Simulation summary

Task: estimate the r2SCAN on r2SCAN+rVV10 geometries result for a surface Hf atom (bonded to 3 O and 4 F, and to F of the adsorbate; 2.1 Å below the adsorbate-free surface's top heavy atom) beside intact adsorbed ClF3 on surface-fluorinated (-111)-oriented monoclinic HfO2 (fluorine areal density 18.3 nm⁻²) (adsorbed at an areal density of 0.76/nm²) (remark: the surface is metastable, as it has a lower form; partly dissociated, with a bond stretched by over 18%; a bond of the surface opens).
Answer: Bader effective charge of hafnium in the ground state 2.74 e and Bader charge of Hf with the core hole (hole charge included) 2.94 e

Q: What does r2SCAN on r2SCAN+rVV10 geometries give for a Hf atom (in C6H18HfN3; bonded to 2 N and 2 H, and to 2 Ge of the surface) of the adsorbed product of the step Hf(NMe2)3* → Hf(NMe2)2* + NMe2* (earlier: Hf(NMe2)4 dissociates at its bond to NMe2) on unpassivated germanium (100) in the p(2×2) tilted-dimer structure (adsorbed at an areal density of 0.78/nm²) (remark: the product may have lower forms)?
A: The Bader effective charge of hafnium in the ground state is 1.96 e.